reaction Mo(CH2CHCH2)Cp(CO)2(g) + 5 NH3(g) → Mo(s) + CH2CCH2(g) + 5 HCN(g) + 2 CO(g) + 8 H2(g) by ωB97M(2) with measured sublimation enthalpies (remark: the same calculation in ωB97M-V missed its lab check) → enthalpy of reaction at 298 K 10.95 eV
reaction Ru(EtCp)(dmpd)(g) + 14 O2(g) → Ru(s) + 14 CO2(g) + 10 H2(g), dmpd: 2,4-dimethylpentadienyl by ωB97M-V with measured sublimation enthalpies (remark: this method missed its lab check) → enthalpy of reaction at 298 K -57.11 eV
the reaction 1/2 [RhCl(CO)2]2(g) + 1/2 H2O(g) → Rh(s) + 1/2 CO2(g) + 3/2 CO(g) + HCl(g) by ωB97M(2) with measured sublimation enthalpies (remark: the same calculation in ωB97M-V missed its lab check) → enthalpy of reaction at 298 K 0.87 eV
reaction Ir(acac)(CO)2(g) + 3 (CH3)2NNH2(g) → Ir(s) + 3 CH3NCH2(g) + 3 HCN(g) + 4 CO(g) + 13/2 H2(g), acac: acetylacetonate by ωB97M(2) with measured sublimation enthalpies (remark: the same calculation in ωB97M-V missed its lab check) → enthalpy of reaction at 298 K 7.33 eV
reaction TaCl5(g) + 3/2 Si3H8(g) → TaSi2(s) + 5/2 SiCl2(g) + 6 H2(g) by ωB97M-V with measured sublimation enthalpies and rev-vdW-DF2's formation energy of the solid (remark: this method missed its lab check) → enthalpy of reaction at 298 K 0.66 eV